Simulation summary

compound; system; method; remark; result
amorphous SiO2 with 4.1 OH per 100 Å² of surface; "reaction O-[C5H13O2Si]* + HfCl4 → O-HfCl3* + [C5H13O2Si]Cl at a full inhibitor layer of trimethoxy(propyl)silane (bound by Si(nPr)(OMe)3 + H* → SiC5H13O2* + CH4O; 2.8 per nm²), 1.45 nm² surface unit cell"; r²SCAN+rVV10; "not checked against measurements; one patch of a glass that a learned potential made; the slab has a lower form"; "TS energy relative to separated reactants 1.79 eV; barrier height measured from the adsorbed state 2.73 eV; reaction energy to the fully separated products, referenced to the separated reactants -0.13 eV"
bare Cu(111); "reaction [C5H7N2]* + Ru(tmm)(CO)3 → [C5H7N2]Ru(tmm)(CO)2* + CO (Ru(tmm)(CO)3 = tricarbonyl(trimethylenemethane)ruthenium) at a full inhibitor layer of 1,3-dimethylimidazol-2-ylidene (bound by IMe → C5H7N2* + ½ H2; 3.4 per nm²), 1.48 nm² cell"; rev-vdW-DF2//r²SCAN+rVV10; "not checked against measurements; from a constrained structure, not a true saddle"; "TS energy relative to separated reactants 3.81 eV; barrier height measured from the adsorbed state 4.18 eV"
β-Si3N4(0001) slab carrying 6.0 OH and 6.0 NH surface groups per nm²; reaction N-H* + Mo(C6H6)2 → N-Mo(C6H6)(C6H6·H)*, 1.50 nm² surface unit cell; rev-vdW-DF2//r²SCAN+rVV10; "r2SCAN+rVV10 missed its lab check on barriers; a higher saddle may lie on the way; a lower path may exist; a structure isn't fully relaxed; from a constrained structure, not a true saddle; its electronic state is in doubt; the path was followed in a higher electronic state; the saddle may be that of another motion; the slab has a lower form"; TS energy relative to separated reactants 2.38 eV
amorphous Al2O3 with 7.2 OH per nm²; "reaction O-H* + MoCp2H2 → O-MoH2(C5H5)* + CpH (MoCp2H2 = bis(cyclopentadienyl)dihydridomolybdenum) at a full inhibitor layer of acetylacetone (enol) (bound by Hacac + OH* → C5H7O2* + H2O; 3.6 per nm²), 1.11 nm² cell"; rev-vdW-DF2//r²SCAN+rVV10; "not checked against measurements; from a constrained structure, not a true saddle; one patch of a glass that a learned potential made; the slab has a lower form"; "TS energy relative to separated reactants 4.43 eV; barrier height measured from the adsorbed state 5.00 eV; ΔETS, inhibited minus uninhibited surface, each at its best site 3.79 eV"